Computed values

| formula | system | functional | remark | result |
|---|---|---|---|---|
| 2-atom tungsten cluster adsorbed on the (2×1)-reconstructed Si(100) surface passivated by one NH₂ and one H per dimer, with all NH₂ aligned on one side of the row | lowest form found, including any reaction with the surface | r²SCAN+rVV10 | may include a change of the surface itself; an atom lies within the surface; it reacts with the surface, and a lower structure may well be missing | minimum intra-cluster W-W bond length 2.31 Å; distance to the nearest surface H atom 1.68 Å; cluster-projected net spin moment, Hirshfeld scheme 0.0 Bohr magnetons; binding energy of the cluster to the surface, relative to the free cluster in the same frozen geometry (positive if bound) 7.04 eV |
| adsorbed tungsten cluster of 3 atoms on clean α-MoO₃(010) | lowest flat-lying form | r²SCAN+rVV10 | an atom lies within the surface; the flat form isn't level | minimum intra-cluster W-W bond length 2.49 Å; distance to the nearest surface O atom 1.82 Å; net Bader charge of the cluster 5.23 e; cluster-projected net spin moment, Hirshfeld scheme 0.0 Bohr magnetons; binding energy of the cluster to the surface, relative to the free cluster in the same frozen geometry (positive if bound) 14.52 eV |
| W_5 on α-cristobalite SiO₂(101) with 4.9 Cl/nm² | lowest heaped or upright form | r²SCAN+rVV10 | - | minimum intra-cluster W-W bond length 2.30 Å; distance to the nearest surface Cl atom 2.56 Å; net Bader charge of the cluster 0.12 e; cluster-projected net spin moment, Hirshfeld scheme 0.0 Bohr magnetons; binding energy of the cluster to the surface, relative to the free cluster in the same frozen geometry (positive if bound) 1.67 eV |
| a 5-atom W cluster on monolayer MoTe2 | lowest flat-lying form | r²SCAN+rVV10 | the program warned about an electronic state; the flat form isn't level | minimum intra-cluster W-W bond length 2.22 Å; distance to the nearest surface Te atom 2.69 Å; net Bader charge of the cluster 0.95 e; cluster-projected net spin moment, Hirshfeld scheme 0.4 Bohr magnetons; binding energy of the cluster to the surface, relative to the free cluster in the same frozen geometry (positive if bound) 4.52 eV |
| 3-atom W cluster on a single sheet of h-BN | lowest heaped or upright form | r²SCAN+rVV10 | - | minimum intra-cluster W-W bond length 2.22 Å; distance to the nearest surface N atom 2.31 Å; net Bader charge of the cluster 0.21 e; cluster-projected net spin moment, Hirshfeld scheme 0.0 Bohr magnetons; binding energy of the cluster to the surface, relative to the free cluster in the same frozen geometry (positive if bound) 1.09 eV |
| a 5-atom W cluster on a free monolayer of MoS2, with one top S in 16 missing | lowest heaped or upright form | r²SCAN+rVV10 | - | minimum intra-cluster W-W bond length 2.29 Å; distance to the nearest surface S atom 2.32 Å; net Bader charge of the cluster 1.48 e; cluster-projected net spin moment, Hirshfeld scheme 0.0 Bohr magnetons; binding energy of the cluster to the surface, relative to the free cluster in the same frozen geometry (positive if bound) 8.70 eV |
| W_2 cluster on TiN(111) with NH at 100% of the next-layer N sites | lowest flat-lying form | r²SCAN+rVV10 | an idealized termination | minimum intra-cluster W-W bond length 2.55 Å; distance to the nearest surface N atom 1.90 Å; net Bader charge of the cluster 1.89 e; cluster-projected net spin moment, Hirshfeld scheme 0.0 Bohr magnetons; binding energy of the cluster to the surface, relative to the free cluster in the same frozen geometry (positive if bound) 6.28 eV |
| a 4-atom W cluster on bare ZrN(100) | lowest flat-lying form | r²SCAN+rVV10 | - | minimum intra-cluster W-W bond length 2.50 Å; distance to the nearest surface N atom 2.01 Å; net Bader charge of the cluster -0.40 e; cluster-projected net spin moment, Hirshfeld scheme 3.8 Bohr magnetons; binding energy of the cluster to the surface, relative to the free cluster in the same frozen geometry (positive if bound) 12.30 eV |